Calculated properties

Compound  Symmetry  System  Method  Remark  Surface energy per unit area [J/m2]
Sr2HfS4  Pbam  (111) surface  r²SCAN+rVV10  -  0.63
Mn4ScTi(01-12) surface  R3m  -  r²SCAN  -  1.89
GaIr4Mn(01-12) surface  P-3m1  -  r²SCAN  -  1.83
Br4CdNa2Zn(102) surface  I-42m  -  r²SCAN  -  0.05
GeO2  Pnma  (011) surface  r²SCAN  -  0.56
MgO2V(31-1) surface  P2/c  -  r²SCAN  -  1.26
Al2GaIn3S15Zn6(11-20) surface  P31m  -  r²SCAN+rVV10  -  0.64
InSn3Sb  Imma  (013) surface  r²SCAN+rVV10  -  0.60
Fe2Th(0001) surface  P6_3/mmc  -  r²SCAN  -  1.68
InCrO3  Pnma  (001) surface  r²SCAN  -  1.72
AsGa2Ni3(101) surface  Pnma  treated as non-magnetic  r²SCAN  -  1.45
CoNdSi(101) surface  I4_1md  -  r²SCAN  -  1.43
Mg3O20Si5V7(100) surface  C2/m  -  r²SCAN+U  may be polar  2.10
AlFeH6Na(110) surface  F-43m  treated as non-magnetic  r²SCAN  perhaps lowered by a distortion  0.53
O4TiV2(100) surface  Fd-3m  -  r²SCAN+U  -  1.78
Ba3K2Nb2O13Re2(001) surface  Amm2  -  r²SCAN  -  0.35